Computed values

At the HSE06 on r2SCAN geometries level, an O atom (bonded to 3 Ga; 2.76 Å from the defect) at interstitial H (charge +1; as a hydroxyl; nearest metals Ga at 2.4 Å, Zn at 2.5 Å, Zn at 2.6 Å, Zn at 2.8 Å and Ga at 2.9 Å) in non-crystalline Ga-Zn oxide of metal composition Ga:Zn = 1:2 (remark: such values missed their lab check; a learned potential made the glass; includes a lasting rearrangement of the glass) shows a ¹⁷O C_Q of 5.81 MHz.
At the HSE06 on r2SCAN geometries level, an O atom (bonded to 4 In; 3.86 Å from the defect) at interstitial H (charge -1; as a hydroxyl; nearest metals Zn at 2.2 Å, In at 2.4 Å, In at 2.5 Å, In at 2.7 Å and In at 3.1 Å) in non-crystalline In-Zn oxide of metal composition In:Zn = 5:1 (remark: such values missed their lab check; a learned potential made the glass; the structure isn't a minimum in HSE06; it may ionize in a larger cell; metals trap two of the electrons, and in HSE06 such forms are almost never as stable as charge +1; includes a lasting rearrangement of the glass; the sign means little, as η is near 1) shows a ¹⁷O C_Q of -1.46 MHz.